Relaxed structures from a DFT study of interstitial H near the interface of orthorhombic Hf0.5Zr0.5O2(100) on amorphous Al2O3

They can include metastable forms and reference structures, such as a clean host or a free molecule. Learned potentials proposed many of the starting structures, and made any amorphous part.

A periodic cell (Al54HHf25O181Zr25, charge -1), relaxed in r2SCAN:
286
Lattice="11.3069 0 0 0.0483 11.343 0 0 0 24.4208" pbc="T T T"
O 7.115 3.967 0.04
O 6.193 1.603 0.088
O 1.399 3.421 0.144
O 3.625 8.197 0.126
O 7.534 8.703 0.131
O 4.486 10.795 0.091
O 4.698 4.493 0.229
O 8.626 6.122 0.173
O 10.087 10.091 0.397
O 8.979 2.176 0.498
O 11.132 6.453 0.531
O 1.805 10.997 0.546
Zr 6.427 11.105 0.939
Zr 1.91 1.664 1.131
Zr 4.149 6.404 1.074
Zr 8.868 4.254 1.157
Zr 11.107 8.325 1.245
Hf 1.083 5.071 1.431
Hf 5.541 3.049 1.468
Hf 7.555 7.22 1.522
Hf 3.255 9.752 1.467
Hf 9.879 0.626 1.558
O 3.786 1.83 1.798
O 8.17 10.958 1.971
O 10.66 4.034 2.066
O 1.556 8.603 2.077
O 5.937 6.167 2.239
O 9.449 7.93 2.434
O 0.423 1.148 2.503
O 2.803 5.649 2.545
O 5.096 10.222 2.469
O 7.312 3.419 2.562
O 6.066 1.227 2.705
O 3.874 8.009 2.742
O 1.639 3.407 2.785
O 8.378 5.677 2.806
O 10.579 10.285 2.874
O 0.381 6.409 3.113
O 7.1 8.545 3.121
O 2.653 10.939 3.139
O 9.397 1.773 3.222
O 4.877 3.942 3.225
Zr 4.355 0.652 3.737
Zr 8.81 9.671 3.729
Zr 11.154 2.902 3.794
Zr 2.123 7.442 3.807
Zr 6.594 5.14 3.885
Hf 7.561 1.853 4.085
Hf 3.076 4.099 4.131
Hf 9.887 6.382 4.094
Hf 5.333 8.668 4.105
Hf 0.811 10.909 4.114
O 3.174 2.032 4.629
O 7.716 11.127 4.632
O 10.002 4.348 4.659
O 5.436 6.626 4.704
O 0.945 8.869 4.658
O 0.151 1.291 5.14
O 9.219 8.11 5.111
O 4.693 10.404 5.133
O 6.94 3.54 5.193
O 2.414 5.84 5.153
O 5.804 1.315 5.378
O 1.317 3.567 5.42
O 8.098 5.846 5.393
O 3.558 8.145 5.396
O 10.37 10.383 5.447
O 8.845 2.029 5.834
O 4.349 4.305 5.849
O 11.128 6.572 5.833
O 6.627 8.86 5.821
O 2.088 11.091 5.852
Zr 1.952 1.802 6.432
Zr 8.754 4.096 6.433
Zr 4.229 6.383 6.434
Zr 11.015 8.646 6.43
Zr 6.508 10.918 6.414
Hf 9.987 0.63 6.744
Hf 7.777 7.435 6.738
Hf 5.494 2.887 6.762
Hf 0.972 5.156 6.756
Hf 3.263 9.712 6.77
O 3.787 1.719 7.303
O 10.593 3.988 7.298
O 6.09 6.268 7.254
O 1.545 8.582 7.313
O 8.328 10.824 7.318
O 0.462 1.125 7.751
O 7.262 3.424 7.769
O 2.742 5.674 7.75
O 9.538 7.964 7.793
O 5.054 10.215 7.813
O 6.147 1.163 8.042
O 8.464 5.688 8
O 3.908 7.97 8.019
O 1.615 3.409 8.082
O 10.673 10.217 8.05
O 9.4 1.772 8.489
O 4.888 3.985 8.497
O 0.383 6.299 8.482
O 7.178 8.52 8.476
O 2.686 10.813 8.524
Zr 6.63 5.172 9.032
Zr 2.135 7.398 9.049
Zr 4.384 0.609 9.086
Zr 11.112 2.875 9.086
Zr 8.864 9.73 9.104
Hf 0.833 10.848 9.346
Hf 7.601 1.86 9.435
Hf 3.101 4.024 9.416
Hf 9.894 6.394 9.39
Hf 5.397 8.603 9.426
O 5.37 6.555 9.823
O 3.164 1.984 9.953
O 10.028 4.371 9.969
O 0.956 8.827 9.963
O 7.709 11.171 9.98
O 0.197 1.218 10.32
O 2.434 5.756 10.308
O 7.011 3.6 10.352
O 9.317 8.127 10.467
O 4.731 10.345 10.509
O 8.05 5.922 10.551
O 10.307 10.44 10.634
O 5.732 1.353 10.719
O 3.534 8.081 10.685
O 1.286 3.518 10.772
O 6.753 8.887 11.046
O 8.871 2.023 11.156
O 4.383 4.256 11.212
O 11.118 6.592 11.246
O 2.114 10.963 11.247
Zr 1.866 1.619 11.636
Zr 4.143 6.288 11.644
Zr 8.618 4.191 11.667
Zr 11.066 8.744 11.698
Zr 6.482 10.888 11.735
Hf 0.832 5.055 12.02
Hf 7.913 7.439 11.993
Hf 3.38 9.567 12.128
Hf 9.947 0.604 12.161
Hf 5.345 2.771 12.268
O 5.952 6.775 12.356
O 10.422 4.088 12.645
O 8.407 10.652 12.701
O 3.402 2.118 12.787
O 0.304 1.561 12.939
O 2.499 5.817 12.87
O 1.514 8.479 12.864
O 7.148 3.419 12.962
O 8.381 5.753 13.096
O 11.096 10.374 13.077
O 6.105 0.976 13.232
O 5.141 9.927 13.18
O 9.745 8.155 13.267
O 3.876 7.738 13.418
O 1.282 3.771 13.786
O 9.373 1.948 13.933
Al 10.924 2.925 13.932
O 7.376 8.219 13.852
O 2.801 10.368 13.95
Al 2.165 7.161 14.032
Al 5.658 7.652 13.955
O 4.699 3.664 14.131
Al 8.575 9.535 14.13
Al 1.09 10.085 14.22
Al 2.95 3.111 14.317
Al 7.896 2.765 14.396
O 0.451 6.316 14.43
Al 7.847 5.842 14.774
O 6.029 6.024 14.813
Al 6.285 0.408 14.888
Al 10.466 7.588 14.885
Al 4.215 9.88 14.983
O 7.624 10.607 15.242
Al 4.662 4.972 15.276
O 2.452 1.965 15.441
O 8.164 4.205 15.411
Al 0.997 4.848 15.401
O 0.706 8.678 15.38
O 6.927 1.886 15.532
O 2.835 4.662 15.471
O 5.361 8.526 15.475
O 10.842 3.799 15.602
O 9.687 9.309 15.586
O 0.689 11.157 15.631
O 9.125 6.689 15.76
O 2.681 7.08 15.795
O 4.96 11.288 15.827
Al 1.652 0.971 16.498
O 3.16 9.741 16.453
Al 11.092 9.95 16.565
Al 9.41 4.018 16.668
Al 2.085 8.441 16.776
Al 8.392 10.293 16.832
O 4.599 5.212 17.024
Al 6.208 8.191 16.991
Al 7.332 1.992 17.221
O 1.116 5.365 17.204
Al 2.909 5.762 17.246
O 9.085 2.361 17.259
O 6.805 6.512 17.407
O 7.885 8.701 17.417
Al 4.251 10.874 17.469
O 9.936 10.947 17.52
O 7.403 0.281 17.729
Al 8.638 6.944 17.674
O 2.729 0.507 17.837
O 0.534 1.551 17.765
O 6.465 3.286 17.873
Al 6.063 4.955 17.941
O 0.777 9.147 17.855
O 5.246 9.321 17.917
O 9.025 5.105 18.008
H 3.009 7.436 17.995
Al 10.178 1.267 18.129
O 10.358 7.181 18.33
Al 0.236 5.869 18.64
O 5.062 0.249 18.932
Al 1.665 1.076 19.177
O 3.093 5.379 19.242
Al 0.087 8.369 19.344
Al 6.917 0.051 19.414
O 1.238 7.006 19.546
Al 4.981 9.184 19.617
O 5.904 4.972 19.697
O 10.162 2.053 19.761
O 1.682 2.829 19.777
O 10.861 4.711 19.791
O 7.992 6.829 19.765
Al 3.05 7.189 19.903
O 4.977 7.444 19.893
O 3.223 9.156 19.895
Al 9.049 5.136 19.972
O 0.548 11.201 20.004
O 8.685 0.118 20.178
Al 3.049 3.91 20.199
O 9.865 8.918 20.183
O 6.761 1.627 20.283
O 4.446 2.849 20.279
O 8.128 3.683 20.317
O 6.399 9.98 20.329
Al 4.504 1.08 20.384
Al 0.061 3.155 20.397
Al 6.269 3.386 20.448
Al 6.33 6.483 20.386
O 2.815 0.536 20.486
Al 8.561 1.932 20.637
Al 10.24 10.622 20.678
Al 2.075 10.251 20.758
O 0.859 8.949 21.015
Al 8.923 7.711 21.157
O 9.335 5.996 21.585
O 5.044 0.309 21.94
O 2.517 4.308 21.924
O 3.06 7.157 21.853
O 0.197 2.743 22.116
O 6.433 6.271 22.117
O 7.753 8.73 22.055
Al 6.362 10.294 22.08
O 6.21 3.527 22.27
O 8.712 2.067 22.408
Al 0.276 8.126 22.435
O 2.802 10.121 22.434
O 10.322 10.58 22.435
O 0.475 6.364 22.466
O 5.311 8.908 22.569
Al 2.127 5.891 22.677
Al 3.607 8.577 22.822
Al 1.787 2.978 22.889
O 9.873 7.997 22.929
Al 3.684 0.168 23.08
Al 6.603 7.801 23.143
Al 10.064 6.003 23.308
O 2.736 1.605 23.374
Al 7.264 2.503 23.381
Al 10.169 2.467 23.422
Al 6.047 4.988 23.414
Al 8.863 9.602 23.422
O 7.442 10.882 23.392
O 10.034 4.224 23.779
Al 0.263 10.69 23.838
O 0.83 8.944 23.856
O 11.15 1.112 24.245
O 2.424 5.847 24.401
O 5.922 6.706 24.359

A periodic cell (Al54HHf25O181Zr25, charge -1), relaxed in r2SCAN:
286
Lattice="11.3069 0 0 0.0483 11.343 0 0 0 24.4208" pbc="T T T"
O 6.205 1.577 0.11
O 7.102 3.966 0.08
O 3.623 8.176 0.111
O 7.481 8.712 0.146
O 4.478 10.775 0.109
O 1.394 3.404 0.163
O 4.682 4.468 0.23
O 8.62 6.122 0.178
O 10.075 10.091 0.395
O 8.928 2.162 0.452
O 11.125 6.437 0.537
O 1.8 10.986 0.537
Zr 6.425 11.068 0.939
Zr 1.909 1.647 1.142
Zr 4.135 6.38 1.052
Zr 8.864 4.258 1.159
Zr 11.093 8.32 1.216
Hf 1.079 5.056 1.421
Hf 5.539 3.029 1.467
Hf 7.541 7.218 1.512
Hf 3.245 9.723 1.461
Hf 9.866 0.621 1.551
O 3.783 1.815 1.81
O 8.165 10.949 1.973
O 10.654 4.004 2.06
O 1.538 8.582 2.063
O 5.926 6.167 2.23
O 9.445 7.921 2.423
O 0.411 1.134 2.502
O 2.799 5.63 2.528
O 5.087 10.197 2.475
O 7.309 3.403 2.572
O 6.059 1.207 2.714
O 3.857 7.992 2.732
O 1.633 3.39 2.789
O 8.371 5.667 2.799
O 10.569 10.281 2.862
O 0.376 6.375 3.115
O 7.096 8.533 3.121
O 2.642 10.926 3.127
O 9.385 1.766 3.208
O 4.875 3.932 3.222
Zr 4.348 0.633 3.73
Zr 8.805 9.659 3.72
Zr 11.147 2.888 3.79
Zr 2.109 7.423 3.794
Zr 6.589 5.127 3.871
Hf 7.551 1.841 4.082
Hf 3.072 4.081 4.122
Hf 9.882 6.37 4.082
Hf 5.321 8.652 4.093
Hf 0.802 10.895 4.102
O 3.17 2.014 4.629
O 0.933 8.854 4.642
O 7.713 11.113 4.63
O 10 4.336 4.658
O 5.429 6.61 4.694
O 0.142 1.274 5.136
O 2.409 5.819 5.134
O 9.213 8.095 5.099
O 4.683 10.387 5.129
O 6.932 3.529 5.192
O 5.798 1.299 5.38
O 1.31 3.546 5.417
O 8.09 5.833 5.379
O 3.547 8.126 5.382
O 10.36 10.369 5.434
O 8.842 2.018 5.827
O 4.342 4.285 5.846
O 11.123 6.56 5.822
O 6.618 8.847 5.808
O 2.081 11.075 5.84
Zr 1.95 1.783 6.423
Zr 8.747 4.085 6.422
Zr 4.223 6.365 6.418
Zr 11.007 8.632 6.416
Zr 6.504 10.901 6.404
Hf 9.98 0.614 6.732
Hf 0.962 5.14 6.738
Hf 7.768 7.423 6.719
Hf 5.493 2.872 6.757
Hf 3.258 9.695 6.753
O 6.084 6.251 7.243
O 3.783 1.707 7.303
O 10.585 3.972 7.303
O 1.538 8.574 7.294
O 8.318 10.816 7.31
O 0.455 1.105 7.748
O 2.733 5.652 7.72
O 7.262 3.406 7.764
O 9.526 7.949 7.773
O 5.049 10.196 7.808
O 6.145 1.15 8.045
O 8.464 5.668 7.982
O 3.901 7.951 8.003
O 10.652 10.2 8.035
O 1.611 3.385 8.075
O 9.402 1.763 8.481
O 4.893 3.972 8.495
O 0.379 6.282 8.461
O 7.163 8.502 8.452
O 2.683 10.801 8.506
Zr 6.627 5.169 9.019
Zr 2.128 7.374 9.027
Zr 4.39 0.579 9.07
Zr 11.108 2.861 9.075
Zr 8.844 9.718 9.099
Hf 0.822 10.816 9.314
Hf 7.611 1.856 9.43
Hf 3.101 4.002 9.39
Hf 9.887 6.395 9.365
Hf 5.383 8.579 9.414
O 5.36 6.535 9.824
O 0.934 8.8 9.92
O 3.186 1.962 9.953
O 10.063 4.37 10.002
O 7.705 11.177 9.969
O 0.193 1.19 10.321
O 7.024 3.597 10.339
O 2.451 5.728 10.256
O 9.313 8.118 10.425
O 8.053 5.914 10.521
O 4.73 10.333 10.512
O 10.309 10.432 10.628
O 5.733 1.355 10.734
O 3.52 8.058 10.673
O 1.301 3.481 10.758
O 6.784 8.908 10.984
O 8.897 2.022 11.151
O 4.363 4.225 11.23
O 11.115 6.591 11.204
O 2.098 10.907 11.2
Zr 1.868 1.547 11.57
Zr 8.613 4.185 11.655
Zr 4.093 6.271 11.663
Zr 11.07 8.758 11.67
Zr 6.51 10.867 11.725
Hf 0.772 5.032 11.952
Hf 7.886 7.456 11.956
Hf 3.378 9.53 12.129
Hf 10.007 0.625 12.192
Hf 5.317 2.735 12.246
O 5.905 6.861 12.334
O 10.42 4.093 12.698
O 8.447 10.669 12.685
O 3.411 1.979 12.793
O 2.341 5.914 12.759
O 1.502 8.522 12.816
O 7.099 3.373 12.936
O 0.39 1.647 12.965
O 8.304 5.761 13.04
O 9.686 8.098 13.147
O 11.128 10.367 13.114
O 6.115 0.916 13.238
O 5.185 9.793 13.157
O 3.814 7.69 13.449
O 7.381 8.308 13.812
O 9.411 1.877 13.884
Al 5.63 7.814 13.891
O 2.863 10.451 13.905
Al 10.919 2.955 14.022
O 1.339 3.874 13.951
O 4.408 3.831 14.126
Al 2.114 7.133 14.104
Al 8.687 9.536 14.092
Al 2.881 2.929 14.213
Al 1.194 9.919 14.223
Al 7.935 2.708 14.336
O 0.3 6.355 14.507
Al 7.714 5.754 14.702
O 5.958 6.092 14.803
Al 10.196 7.385 14.768
Al 6.428 0.4 14.892
Al 4.22 9.986 15.014
O 8.321 4.183 15.147
Al 4.494 5.186 15.219
O 1.598 8.43 15.318
O 7.82 10.618 15.258
O 2.779 5.822 15.391
O 10.079 9.087 15.4
O 6.972 1.904 15.511
Al 0.87 4.909 15.466
O 5.278 8.56 15.476
O 2.388 2.092 15.573
O 10.768 3.782 15.664
O 8.881 6.676 15.719
O 0.781 10.992 15.651
O 5.03 0.001 15.804
Al 1.692 0.897 16.533
O 3.243 9.994 16.531
Al 11.038 9.976 16.63
Al 9.113 3.955 16.753
O 4.48 4.904 16.976
Al 6.163 8.239 16.978
Al 2.243 8.677 16.974
Al 8.232 10.405 16.97
O 1.137 5.244 17.239
Al 7.088 2.136 17.276
O 9 2.248 17.297
O 7.889 8.727 17.306
O 7.258 3.917 17.355
Al 2.901 5.671 17.476
O 6.695 6.601 17.463
O 9.844 10.914 17.488
Al 4.374 11.053 17.507
Al 8.613 6.999 17.632
O 7.263 0.306 17.773
O 0.497 1.387 17.765
H 5.567 2.194 17.839
Al 6.027 4.992 17.826
O 3.097 7.395 17.777
O 2.824 0.676 17.898
O 0.796 9.265 17.857
O 5.335 9.44 17.907
O 9.402 5.218 18.005
Al 10.122 1.247 18.161
O 10.335 7.386 18.156
Al 11.305 5.857 18.502
O 5.002 0.122 19.151
Al 1.643 1.099 19.198
O 3.126 5.365 19.308
Al 0.075 8.374 19.305
O 1.149 6.969 19.433
Al 6.899 0.086 19.478
O 5.892 4.891 19.594
Al 4.994 9.287 19.602
O 8.01 6.788 19.738
Al 3.022 7.251 19.736
O 10.191 2.124 19.758
O 1.668 2.858 19.753
O 3.207 9.207 19.849
O 10.874 4.797 19.916
O 4.995 7.513 19.863
Al 9.07 5.155 20.041
O 0.527 11.195 20.017
O 8.736 0.17 20.104
Al 3.038 3.902 20.241
O 9.85 8.906 20.201
O 6.789 1.674 20.288
O 8.114 3.723 20.309
Al 6.289 6.448 20.298
O 4.436 2.848 20.386
Al 0.075 3.218 20.417
O 6.485 9.968 20.374
Al 4.426 1.086 20.483
Al 6.257 3.396 20.546
O 2.74 0.576 20.567
Al 8.591 1.98 20.612
Al 10.235 10.618 20.682
Al 2.054 10.252 20.762
O 0.857 8.927 20.986
Al 8.898 7.707 21.157
O 9.277 6.015 21.646
O 3.028 7.171 21.81
O 2.507 4.302 21.946
O 5.027 0.301 21.987
O 0.217 2.743 22.127
O 6.364 6.23 22.052
O 7.749 8.684 22.088
Al 6.341 10.287 22.107
O 6.249 3.496 22.33
O 8.742 2.076 22.384
Al 0.268 8.126 22.418
O 2.791 10.104 22.434
O 10.309 10.574 22.435
O 0.452 6.365 22.466
Al 2.113 5.907 22.644
O 5.296 8.899 22.573
Al 3.59 8.551 22.795
Al 1.796 2.975 22.913
O 9.879 8.004 22.976
Al 3.654 0.142 23.113
Al 6.568 7.76 23.105
Al 10.062 6.013 23.327
O 2.739 1.601 23.406
Al 10.187 2.469 23.406
Al 6.042 4.966 23.416
Al 8.849 9.581 23.431
O 7.449 10.877 23.387
Al 7.343 2.471 23.456
O 10.031 4.221 23.787
O 0.828 8.945 23.843
Al 0.251 10.687 23.831
O 11.137 1.11 24.252
O 5.925 6.662 24.331
O 2.409 5.837 24.379

A periodic cell (Al54HHf25O181Zr25, charge -1), relaxed in r2SCAN:
286
Lattice="11.3069 0 0 0.0483 11.343 0 0 0 24.4208" pbc="T T T"
O 7.133 3.952 0.006
O 6.219 1.596 0.071
O 1.395 3.419 0.138
O 3.642 8.186 0.127
O 7.535 8.711 0.148
O 4.503 10.785 0.105
O 4.718 4.483 0.215
O 8.635 6.124 0.156
O 10.111 10.091 0.394
O 9.046 2.187 0.521
O 11.154 6.442 0.513
O 1.838 10.996 0.528
Zr 6.45 11.096 0.942
Zr 1.925 1.666 1.122
Zr 8.883 4.25 1.133
Zr 4.164 6.388 1.061
Zr 11.118 8.313 1.22
Hf 5.56 3.039 1.446
Hf 1.095 5.065 1.416
Hf 9.901 0.62 1.546
Hf 7.567 7.211 1.511
Hf 3.269 9.738 1.467
O 3.803 1.822 1.789
O 8.191 10.956 1.972
O 10.668 4.045 2.071
O 1.563 8.596 2.065
O 5.947 6.159 2.23
O 9.463 7.918 2.417
O 0.436 1.136 2.489
O 7.325 3.406 2.544
O 2.815 5.634 2.529
O 5.111 10.207 2.473
O 6.08 1.213 2.692
O 3.882 7.995 2.733
O 1.652 3.39 2.769
O 8.387 5.665 2.794
O 10.592 10.271 2.868
O 0.393 6.399 3.099
O 7.114 8.534 3.113
O 2.664 10.928 3.132
O 9.413 1.757 3.225
O 4.891 3.928 3.21
Zr 4.367 0.639 3.724
Zr 8.823 9.658 3.714
Zr 11.163 2.889 3.78
Zr 2.128 7.429 3.792
Zr 6.606 5.122 3.867
Hf 7.575 1.835 4.07
Hf 3.088 4.081 4.111
Hf 9.899 6.363 4.073
Hf 5.343 8.653 4.09
Hf 0.82 10.893 4.102
O 3.184 2.015 4.619
O 0.952 8.856 4.647
O 7.725 11.112 4.625
O 10.016 4.331 4.659
O 5.452 6.61 4.693
O 0.156 1.273 5.129
O 2.424 5.819 5.127
O 9.227 8.088 5.09
O 4.697 10.388 5.123
O 6.95 3.52 5.179
O 5.811 1.298 5.369
O 1.323 3.547 5.402
O 8.107 5.823 5.38
O 3.566 8.125 5.377
O 10.37 10.365 5.438
O 8.848 2.01 5.832
O 4.358 4.282 5.836
O 11.139 6.558 5.811
O 6.635 8.846 5.803
O 2.095 11.076 5.838
Zr 1.956 1.782 6.414
Zr 8.756 4.075 6.42
Zr 4.237 6.362 6.412
Zr 11.011 8.626 6.414
Zr 6.515 10.899 6.399
Hf 9.984 0.605 6.735
Hf 5.502 2.866 6.749
Hf 0.975 5.138 6.728
Hf 7.776 7.413 6.712
Hf 3.271 9.692 6.744
O 6.095 6.239 7.242
O 3.792 1.703 7.295
O 10.594 3.971 7.299
O 1.548 8.572 7.288
O 8.319 10.814 7.317
O 0.459 1.1 7.738
O 2.742 5.652 7.711
O 7.266 3.401 7.761
O 9.531 7.936 7.765
O 5.058 10.194 7.799
O 6.15 1.147 8.047
O 8.464 5.658 7.994
O 3.916 7.946 7.991
O 10.646 10.194 8.042
O 1.622 3.38 8.057
O 7.167 8.495 8.439
O 9.402 1.763 8.489
O 4.901 3.964 8.491
O 0.383 6.273 8.453
O 2.688 10.795 8.497
Zr 6.636 5.151 9.021
Zr 2.129 7.38 9.013
Zr 4.392 0.573 9.066
Zr 11.113 2.859 9.064
Zr 8.834 9.701 9.11
Hf 0.828 10.807 9.306
Hf 7.612 1.842 9.433
Hf 3.107 3.99 9.379
Hf 9.894 6.379 9.364
Hf 5.395 8.57 9.405
O 5.374 6.525 9.816
O 3.181 1.952 9.945
O 0.915 8.799 9.9
O 10.063 4.352 10.008
O 7.712 11.172 9.981
O 2.448 5.718 10.241
O 0.182 1.18 10.303
O 7.029 3.581 10.349
O 9.313 8.095 10.418
O 4.748 10.318 10.494
O 8.065 5.886 10.56
O 3.525 8.057 10.631
O 10.282 10.437 10.649
O 5.732 1.34 10.742
O 1.299 3.469 10.732
O 6.839 8.893 10.974
O 8.88 2.006 11.187
O 4.364 4.211 11.226
O 11.127 6.593 11.181
O 2.105 10.908 11.178
Zr 1.842 1.537 11.55
Zr 4.099 6.268 11.633
Zr 8.603 4.155 11.688
Zr 11.055 8.754 11.663
Zr 6.504 10.845 11.736
Hf 0.786 5.04 11.903
Hf 7.882 7.414 11.981
Hf 3.393 9.515 12.107
Hf 9.976 0.603 12.213
Hf 5.296 2.711 12.252
O 5.907 6.857 12.322
O 10.441 4.131 12.678
O 2.35 5.872 12.744
O 1.511 8.527 12.723
O 3.385 1.961 12.764
O 8.428 10.668 12.769
O 0.34 1.657 12.951
O 7.069 3.352 12.977
O 8.28 5.697 13.117
O 9.668 8.074 13.146
O 5.24 9.7 13.072
O 11.14 10.375 13.095
O 6.038 0.873 13.27
O 3.786 7.682 13.343
Al 5.574 7.855 13.866
O 7.367 8.213 13.89
O 2.88 10.478 13.884
O 9.378 2.008 13.961
Al 10.926 3.005 13.992
O 1.348 3.84 13.99
Al 2.102 7.157 14.025
O 4.409 3.766 14.12
Al 2.876 2.874 14.206
Al 8.623 9.493 14.16
Al 1.194 9.962 14.195
Al 7.854 2.749 14.421
O 0.343 6.384 14.486
Al 7.642 5.843 14.767
O 5.873 6.116 14.783
Al 10.21 7.375 14.777
Al 6.315 0.312 14.92
Al 4.475 5.135 15.186
O 1.687 8.505 15.179
Al 4.006 9.93 15.161
O 7.7 10.531 15.329
O 7.97 4.201 15.439
O 2.779 5.81 15.355
O 10.07 9.093 15.376
Al 0.988 4.962 15.465
O 5.037 8.494 15.457
O 6.916 1.822 15.551
O 2.426 2.005 15.551
O 10.735 3.964 15.601
O 0.767 11.006 15.641
O 8.94 6.612 15.754
O 4.958 11.28 15.861
Al 1.699 0.871 16.549
Al 9.286 4.13 16.647
Al 10.97 10.035 16.617
O 3.108 9.875 16.7
O 4.478 4.809 16.933
H 1.176 7.066 16.992
Al 2.075 8.435 16.959
Al 8.167 10.311 17.039
Al 5.286 7.867 17.105
Al 7.306 2.022 17.24
O 9.044 2.442 17.252
O 1.314 4.902 17.297
O 9.782 11.067 17.376
Al 2.975 5.65 17.459
O 6.494 6.556 17.457
O 3.542 7.371 17.599
O 8.174 8.714 17.556
Al 4.297 10.951 17.574
O 7.277 0.343 17.815
O 0.518 1.426 17.762
Al 8.513 7.014 17.763
O 2.828 0.678 17.918
Al 5.964 4.881 17.922
O 0.654 9.266 17.854
O 5.37 9.416 17.92
O 8.811 5.154 18
Al 10.138 1.33 18.098
O 6.43 3.212 18.054
O 10.362 7.068 18.403
Al 0.387 5.883 18.517
O 5.049 0.16 19.121
Al 1.663 1.109 19.218
O 3.187 5.398 19.317
Al 0.07 8.334 19.309
O 1.393 7.076 19.4
Al 6.958 0.098 19.534
Al 5.054 9.333 19.632
O 10.19 2.117 19.728
O 10.901 4.758 19.686
O 5.867 5 19.688
O 7.984 6.863 19.745
O 1.694 2.862 19.774
Al 9.09 5.186 19.905
Al 3.167 7.269 19.886
O 5.041 7.567 19.919
O 3.264 9.221 19.864
O 0.565 11.21 20.039
O 8.757 0.172 20.136
Al 3.077 3.906 20.23
O 9.884 8.926 20.186
O 4.462 2.842 20.283
O 8.165 3.732 20.315
O 6.811 1.648 20.377
Al 0.077 3.227 20.369
Al 6.299 3.403 20.378
Al 6.336 6.508 20.356
O 6.507 10.002 20.412
Al 4.463 1.096 20.483
O 2.781 0.571 20.569
Al 8.612 1.994 20.641
Al 10.267 10.624 20.676
Al 2.077 10.25 20.763
O 0.886 8.911 20.984
Al 8.93 7.721 21.128
O 9.374 6.023 21.544
O 3.106 7.167 21.838
O 2.541 4.305 21.936
O 5.042 0.316 22.001
O 0.199 2.778 22.092
O 6.448 6.281 22.093
O 7.798 8.708 22.089
Al 6.364 10.315 22.142
O 6.205 3.551 22.228
O 8.729 2.081 22.417
O 0.507 6.367 22.437
Al 0.295 8.127 22.423
O 2.815 10.102 22.436
O 10.338 10.559 22.432
O 5.339 8.916 22.598
Al 2.158 5.902 22.658
Al 3.636 8.571 22.827
Al 1.785 2.981 22.884
O 9.91 7.983 22.968
Al 3.66 0.153 23.118
Al 6.628 7.791 23.137
Al 7.23 2.51 23.314
Al 10.08 6.015 23.283
O 2.741 1.615 23.384
Al 10.189 2.478 23.421
Al 6.065 4.992 23.384
Al 8.887 9.583 23.427
O 7.479 10.886 23.411
O 10.05 4.238 23.765
O 0.859 8.944 23.845
Al 0.284 10.685 23.827
O 11.179 1.107 24.218
O 5.94 6.692 24.345
O 2.443 5.842 24.385
